Calculated properties

tetragonal MnPt7Ge2 (I4/mmm)
functional: DFT (r2SCAN)
computed bandgap energy: 0.00 eV

monoclinic HfZrCl4 (Pm)
functional: HSE06+D3(BJ)
computed bandgap energy: 1.35 eV